Crystal, Symmetry, System, Functional, Remark, Result
otherwise hydrogen-covered silicon (110) face, -, "band of the Si-O stretch of OH bonded to Si (mixed with the bend of OH bonded to Si; motion of the slab's own bonds; one mode per cell) at the reacting site after the step H2O(g) → OH* + H* (at two bonded surface atoms (bare Si and bare Si)), cell covering 1.3 square nanometres", DFT (PBEsol), not checked against measurements; the product may have lower forms, out-of-plane IR intensity per cell 39 km/mol
Ti5Si3, P63/mcm, "Br trapped at a vacancy of Ti, the lowest of the inequivalent Ti sites", r²SCAN+rVV10 on rescaled r²SCAN geometries, not checked against measurements; includes the vacancy's move to another kind of site, base-10 logarithm of the number of vacancies per host atom needed to bind half of the bromine atoms at 100 °C -6.2; base-10 logarithm of the number of vacancies per host atom needed to bind half of the bromine atoms at 400 °C -4.2; base-10 logarithm of the number of vacancies per host atom needed to bind half of the bromine atoms at 800 °C -3.2
amorphous In-Zn mixed oxide with a molar In-to-Zn ratio of 2:1, -, "O atom (bonded to 1 In and 3 Zn at 1.97 to 2.22 Å), quenched structure 4, no defects", LAK on r²SCAN geometries, "such values missed their lab check; a learned potential made the glass; the sign means little, as η is near 1", C_Q(¹⁷O) -1.80 MHz
cubic aluminum arsenide (AlAs), F4̄3m, "tensile loading in the [221] direction, uniaxial stress state", RPBE, not checked against measurements, engineering strain at the peak of the tensile stress–strain curve 19 %
monoclinic hafnia, -, "osmium-on-hafnium substitution (Os_Hf), charge +2, spin 1, about C1 symmetry, nucleus: Os with 7 O at 1.88 to 2.09 Å, part of the defect and with the most spin", hybrid DFT (HSE06), -, ∫(ρ↑ − ρ↓) dV over the atom's Voronoi cell 1.352 electrons; site-projected net spin of s character (PAW sphere) 0.070 electrons; Np↑ − Np↓ in the atom's PAW sphere 0.014 electrons; integrated d spin density inside the atomic PAW sphere 1.350 electrons; f-electron spin density integrated over the atomic PAW sphere -0.012 electrons
M-phase (P21/c) ZrO₂ (1̄11) film with 6 layers of metal ions and vacuum on both sides, -, "clean surfaces, 1 substitutional Y_Zr and 1 H interstitial in a 44 Å² lateral cell, dopants in the outermost cation layer", r²SCAN+rVV10, not checked against measurements, "E_sol (bixbyite Y₂O₃ and H₂O consumed, monoclinic ZrO₂ released) -1.615 eV per Y; vacuum-level offset of the doped film minus that of the undoped film (dopant-side face relative to the opposite face) -0.84 eV"
polar orthorhombic (Pca21) HfO2 with Sr on 6.25% of the cation sites and W on 6.25% of the cation sites, -, "stress-free, one quasi-random Hf28Sr2W2O64 cell, uniform polarization reversal through the tetragonal structure", DFT (r2SCAN), not checked against measurements, "barrier height for polarization switching 30.9 meV per formula unit; ΔE between final and initial polarization states, E_final − E_initial, with dopants kept on their original sites -12.7 meV per formula unit; spontaneous polarization Ps (half the switched charge along c) 49.1 μC/cm2"
corundum (aluminum oxide), -, "hydrogen in an interstitial position next to a magnesium-on-aluminum substitution (Hᵢ–Mg_Al), total magnetic moment 0 μB for q = 0 and 1 μB for q = -1, metastable configuration at q = 0", DD-r²SCAN, one charge is never the lowest (negative U); one vibration describes it poorly; such values missed their lab check, "Huang–Rhys factor in charge state 0, starting from the geometry of charge state -1 29; ħΩ (charge 0, 0/-1 configuration coordinate) 167 meV; ħΩ (charge -1, 0/-1 configuration coordinate) 72 meV"
ZrO₂ (polar orthorhombic Pca2₁) doped with Zn on 3.12% of the cation sublattice and charge-balanced by vacancies on 1.56% of O sites, -, "coherent with the (111) plane of the polar phase at 0% biaxial strain, in its own most stable orientation, one SQS supercell (Zr₃₁ZnO₆₃)", DFT (r2SCAN), not checked against measurements, "pseudocubic lattice parameter, shortest axis 5.072 Å; median of the three pseudocubic lattice parameters 5.107 Å; length of the longest pseudocubic cell edge 5.287 Å"
"HfO₂, tetragonal, S.G. P42/nmc, cation sites 9.38% Y and 9.38% P", -, "relaxed lattice parameters and positions (zero stress), one Hf₂₆Y₃P₃O₆₄ SQS, no configurational averaging", HSE06 on r²SCAN+rVV10 geometries, "the same calculation in r2SCAN+rVV10 missed its lab check; the tetragonal cell is distorted, and is tetragonal only on average", ΔE relative to the monoclinic phase -36.0 meV per formula unit
aqueous cleavage of the Al-O bond of Al(OH)2(H2O)-OSi(OH)3 (a cluster model of a silicate of Al) by acetic acid, -, "1 M etchant, 3 extra explicit solvent waters, competing path to the lowest found, bond from metal to incoming group forms first", ωB97M-V/SMD//B3LYP-D4, "this method missed its lab check; the metal has fewer neighbors than in many solids, so may react far more easily than its film; the metal may hold too few waters; ωB97M-V's barriers on metals are below measured ones; forms with a further bridge, which can be much lower, were left out", "ΔG‡(25 °C, largest rise from reactants or any earlier minimum) 44.9 kJ/mol"
"capacitor at V = 0 (film: wurtzite Zn₀.₆₇Mg₀.₃₃O (0001), both electrodes: NiSi₂ (111) with Si termination)", -, "8 cation planes, ordered alloy with zigzag minority-cation chains, fluorite NiSi₂ in-plane strained to the film, abrupt interfaces and one domain", RPBE on r²SCAN+rVV10 geometries, "the same calculation in r2SCAN+rVV10 missed its lab check; carriers spilled into the film in r2SCAN+rVV10, so barriers and fields reflect a pinned band edge, not the interface; includes any change in the interface's bonding", change in the interfacial barrier EC − EF on ferroelectric switching (P away from minus toward the electrode) 0.03 eV